Simulation summary

Within PBEsol+DMFT, Zn3CoN (#123) is found to have a highest long-lived on-site d-electron moment in the paramagnetic (PM) phase of 0.356 μB, an instantaneous d-shell moment (maximum over sites) of 1.438 μB and a m*/m_band of 1.535.